First-principles data

tetragonal YC2 (I4/mmm), -2% uniaxial strain along [001]
functional: PET-OMat-S (machine-learned potential)
min. optical phonon freq. at Γ (imag. as negative): 310.8 cm-1